First-principles data

We ran PET-OMat-S (machine-learned potential) on Ga4NiCo3Pt4 (No. 2) and found that its bulk modulus is 171 GPa. We ran HISS on Li substituting for Pd in PdAu3 (P63/mmc) (1 in 6) and found that its density of states within about 0.4 eV of the Fermi level is 0.228 states/eV per atom. When an AgSc3Mg4(110) slab (No. 123) (12.3-Å-thick slab) is calculated with LDA (remark: doubtful: it includes the strain energy of another functional's geometry), the surface energy is 1.25 J/m2. We ran rev-vdW-DF2 on a neutral Vac_S center in Ag3NaS2 (No. 227) (24-atom host supercell, chemical potentials taken from the elemental phases) (remark: doubtful: it includes the strain energy of another functional's geometry) and found that its defect formation energy is 1.93 eV.